{"compound": "cubic nickel orthosilicate (Ni2SiO4)", "space_group": "Fd-3m", "system": "C incorporated on the Si sublattice, 1 of 4 replaced", "method": "r²SCAN+rVV10", "substitution energy [eV]": 7.0}
{"compound": "rhombohedral Pt-Ni-Al compound Pt2NiAl3", "space_group": "R3m", "system": "Ga incorporated on the Al sublattice (site 2 of 3), 4.76% Ga-doped", "method": "OFR2", "density of states within about 0.4 eV of the Fermi level [states/eV per atom]": 0.504}
{"compound": "cubic Cs2ScAgF6 (cesium scandium silver fluoride)", "space_group": "Fm-3m", "method": "DD-RSH-CAM", "calculated widest gap near the Fermi level [eV]": 9.196, "calculated gap between filled and empty levels [eV]": 9.196}
{"compound": "orthorhombic La-Pt-Au compound LaPt2Au2", "space_group": "Immm", "method": "HSE", "transverse speed of sound in a polycrystal [km/s]": 1.200, "elastic Debye temperature [K]": 148.2}
{"compound": "trigonal GeBi2Sb2Te7", "space_group": "P-3m1", "system": "Br incorporated on the Te sublattice (next to 3 Sb), 1 of 21 replaced", "method": "rev-vdW-DF2", "remark": "doubtful", "substitution energy [eV]": -0.3}
{"compound": "triclinic Hf2Zr2C3 (hafnium zirconium carbide)", "space_group": "P-1", "system": "N incorporated on the C sublattice (next to 3 Hf and 3 Zr), 1 of 12 replaced", "method": "DFT-LDA", "density of states within about 0.4 eV of the Fermi level [states/eV per atom]": 0.349}
{"compound": "tetragonal ordered YPt2Ge0.5Si1.5", "space_group": "P-4m2", "system": "neutral vacancy on the Si sublattice (4-fold site), 30-atom host supercell", "method": "GGA-PBEsol", "density of states within about 0.4 eV of the Fermi level [states/eV per atom]": 0.496}
{"compound": "hexagonal CmCl3(10-10) slab", "space_group": "P6_3/m", "system": "d_slab = 6.4 Å", "method": "BEEF-vdW", "largest spin moment on one atom [μB]": 6.690}
{"compound": "beta-NaFeO2-type magnesium silicon nitride", "system": "Te incorporated on the Si sublattice, 1 of 8 replaced", "method": "r²SCAN", "lattice constant a [Å]": 5.441, "lattice constant b [Å]": 6.422, "lattice constant c [Å]": 5.058, "mean distance from the doped site to its 4 nearest neighbours [Å]": 2.082, "change in volume per atom [%]": 4.170}
{"compound": "MgAl2O4", "space_group": "I41/amd", "system": "Cr substituting for Mg, 1 in 4", "method": "DD-r²SCANH", "remark": "doubtful: the run may have ended in a false, metastable or unconverged electronic or spin state", "calculated widest gap near the Fermi level [eV]": 2.160, "calculated gap between filled and empty levels [eV]": 0.000}
{"compound": "Hf2Zr2SO5", "space_group": "P1", "method": "MS-PBEl", "density of states within about 0.4 eV of the Fermi level [states/eV per atom]": 0.379}
{"compound": "Pb3Zn2S5", "space_group": "Cm", "system": "Sb substituting for S (site 3 of 5), 1 in 15", "method": "HSE", "calculated widest gap near the Fermi level [eV]": 0.953, "calculated gap between filled and empty levels [eV]": 0.000, "largest spin moment on one atom [μB]": 0.266}